Simulation summary

Within r²SCAN+rVV10, the AcSCl(110) surface [F4̄3m, #216] (7.4 Å film) is found to have a calculated Eg of 3.44 eV.